Q: What does HISS give for substitutional F on the O site in amorphous In-Zn-O (In:Zn = 1:3) (at the oxygen site with four zinc nearest neighbours at 1.92, 1.96, 1.99 and 2.02 Å prior to defect formation) (remark: a learned potential made the glass; not checked against measurements; one site in one model; includes a lasting rearrangement of the glass)?
A: The ΔE_rxn of O vacancy filling (½F₂ reference, charge 0 → +1, EF = EC, negative when favored) is -5.36 eV and the ΔE_rxn of O vacancy filling (½F₂ reference, charge +2 → +1, EF = EC, negative when favored) is -5.32 eV.

Task: estimate the HSE06 (relaxed in HSE06) result for substitutional F on the O site in amorphous In-Ga-O (In:Ga = 1:2) (O site originally coordinated by Ga (1.83 Å) and two In (2.06 and 2.15 Å)) (remark: a learned potential made the glass; not checked against measurements; one site in one model).
Answer: ΔE_rxn of O vacancy filling (½F₂ reference, charge 0 → +1, EF = EC, negative when favored) -3.31 eV and ΔE_rxn of O vacancy filling (½F₂ reference, charge +2 → +1, EF = EC, negative when favored) -3.74 eV